Simulation summary

Calculations on K$_{2}$RhH$_{2}$F$_{8}$ [P2$_{1}$/c, monoclinic] with r2SCAN yield a potassium electric field gradient (V$_{zz}$) of -1.06 ×10²¹ V/m², a K quadrupolar asymmetry parameter η$_{Q}$ of 0.36, an absolute value of eQV_zz/h at the potassium nucleus of 1.54 MHz, a highest K NQR frequency of 0.786 MHz, a rhodium electric field gradient (V$_{zz}$) of -19.3 ×10²¹ V/m² and a Rh quadrupolar asymmetry parameter η$_{Q}$ of 0.05.